DFT results

We ran HSE on an interstitial hydrogen atom next to a native oxygen interstitial (Hᵢ–Oᵢ) in monoclinic HfO₂ (overall spin moment 1 μB when the defect charge is 0, 0 μB when it is -1) (remark: one charge is never the lowest (negative U); such values missed their lab check) and found that its relaxation energy (charge 0, from the geometry of charge -1) is 1.43 eV, its Huang Rhys factor (charge 0, from the geometry of charge -1) is 42, its effective phonon energy (charge 0, along the 0/-1 configuration coordinate) is 30 meV, its relaxation energy (charge -1, from the geometry of charge 0) is 1.75 eV, its Huang Rhys factor (charge -1, from the geometry of charge 0) is 51 and its effective phonon energy (charge -1, along the 0/-1 configuration coordinate) is 31 meV. When Ge on Si's site next to Zn on Si's site in diamond cubic Si (space group Fd-3m) (net spin 2 μB at charge 0 and 1 μB at charge -1) is calculated with HISS (remark: the spin is unsure; such values missed their lab check), the relaxation energy (charge 0, from the geometry of charge -1) is 0.16 eV, the Huang Rhys factor (charge 0, from the geometry of charge -1) is 6.4, the effective phonon energy (charge 0, along the 0/-1 configuration coordinate) is 24 meV, the relaxation energy (charge -1, from the geometry of charge 0) is 0.18 eV, the Huang Rhys factor (charge -1, from the geometry of charge 0) is 6.3 and the effective phonon energy (charge -1, along the 0/-1 configuration coordinate) is 29 meV. When magnesium replacing gallium next to a gallium vacancy (Mg_Ga–V_Ga) in gallium nitride (GaN) (net magnetization 2 μB (q = 0), 3 μB (q = -1), metastable geometry for q = 0) is calculated with r²SCAN (remark: may be a broken-symmetry spin state; the spin is unsure; such values missed their lab check), the relaxation energy (charge 0, from the geometry of charge -1) is 0.30 eV, the Huang Rhys factor (charge 0, from the geometry of charge -1) is 6.9, the effective phonon energy (charge 0, along the 0/-1 configuration coordinate) is 30 meV, the relaxation energy (charge -1, from the geometry of charge 0) is 0.31 eV, the Huang Rhys factor (charge -1, from the geometry of charge 0) is 7.0 and the effective phonon energy (charge -1, along the 0/-1 configuration coordinate) is 31 meV. When arsenic replacing silicon next to zirconium replacing silicon (As_Si–Zr_Si) in alpha-quartz SiO₂ (overall spin moment 0 μB when the defect charge is +1, 1 μB when it is 0) is calculated with HISS (remark: one charge is never the lowest (negative U); such values missed their lab check), the relaxation energy (charge +1, from the geometry of charge 0) is 3.37 eV and the relaxation energy (charge 0, from the geometry of charge +1) is 2.95 eV.